Crystal  System  Functional  Remark  Bader net charge Q_ads [e]  Adsorption-induced work function shift Δφ [eV]  top harmonic vibrational frequency of the adsorbed species [cm⁻¹]
I2 on Ni/Si-terminated NiSi(111) with 13.0 preadsorbed O atoms/nm²  simulation cell of 1.16 nm² in the surface plane  rev-vdW-DF2  the surface itself rearranges; the layer rearranges into a lower form than its reference; an adsorbed state may be short-lived; the layer has a lower arrangement that the search missed; may include a further rebuilding of the surface  0.21  -0.44  191
H_ad on the Al-terminated RuAl(100) slab already bearing 3.7 N(CH3)2 adsorbates per nm²  simulation cell of 1.07 nm² in the surface plane  rev-vdW-DF2  the layer has a lower arrangement that the search missed  -0.34  -0.03  1724
SiH(CH3)3 adsorbed on Ru(0001) precovered with 3.1 Me-amd per nm²  1.59 nm² cell, Me-amd: N,N'-dimethylacetamidinate  rev-vdW-DF2  -  0.00  -0.06  3012
NH2 adsorbed on Mo(321) precovered with 7.2 Br per nm²  1.11 nm² cell  rev-vdW-DF2  -  -0.45  -0.04  3403